r2SCAN+D3(BJ) run on Cs2BrI (110) surface (P4/mmm), film thickness 15.5 Å (remark: doubtful: it includes the strain energy of another functional's geometry) finished: surface energy σ = 0.20 J m-2
PET-OMat-S (machine-learned potential) run on Mg2PtSi (10-10) surface (P6_3/mmc), film thickness 11.0 Å finished: surface energy σ = 1.35 J m-2
WC run on BaAgAs (11-20) surface (P6_3/mmc), film thickness 6.8 Å finished: surface energy σ = 0.97 J m-2
PBE run on WC-type VN (11-20) surface (P-6m2), film thickness 5.4 Å (remark: doubtful: it includes the strain energy of another functional's geometry) finished: surface energy σ = 3.25 J m-2
PBEsol run on GaAlSe3 (Cm), (010) surface, 5.7 Å film finished: surface energy σ = 0.23 J m-2
revPBE run on Mn2AlSb (001) surface (P2_1), film thickness 9.9 Å (remark: doubtful: it includes the strain energy of another functional's geometry) finished: surface energy σ = 0.74 J m-2
PBE run on Ni (Fm-3m), (311) surface, 14.5 Å film (remark: doubtful: it includes the strain energy of another functional's geometry) finished: surface energy σ = 2.77 J m-2 [observed: Ni (Fm-3m): mean surface energy 1.82 J/m²]
SevenNet-l3i5 (machine-learned potential) run on MgIn2N2 (R-3m), (11-20) surface, 6.7 Å film finished: surface energy σ = 0.95 J m-2
PBE run on Si2As2O (Cmc21), (010) surface, 12.6 Å film (remark: doubtful: it includes the strain energy of another functional's geometry) finished: surface energy σ = 0.61 J m-2
PBEsol run on rock-salt ZrN (Fm-3m), (110) surface, 6.4 Å film finished: surface energy σ = 2.95 J m-2
PET-OMAD-S (machine-learned potential) run on InAl3AsBi3 (010) surface (Cm), film thickness 8.9 Å finished: surface energy σ = 0.38 J m-2
r2SCAN run on rock-salt BaS (001) surface (Fm-3m), film thickness 12.9 Å finished: surface energy σ = 0.37 J m-2